Crystal & Space group & System & Functional & Remark & Change in the ideal tensile strength from the pure host's [%] \\
\hline
AlN & P6$_{3}$mc, No. 186 & ordered Sb-for-N substitution (1 per 8 N sites), wurtzite structure, neutral Al8N7Sb cell of symmetry P3m1, in tension along [0001], other stresses relaxed & r²SCAN & not checked against measurements; earlier instabilities weren't tested & -48.0 \\